- Nb2AuAl in I4/mmm: r²SCAN electronic density of states N(E_F) with SO coupling 0.66 per eV per atom